Computed values

Q: What does r2SCAN give for β′-AgZn (No. 221)?
A: The shortest Ag–Zn distance is 2.72 Å.